Simulation summary

Al3BN4 (P-43m), at 1.5 GPa by r2SCAN+D4 => static permittivity 9.5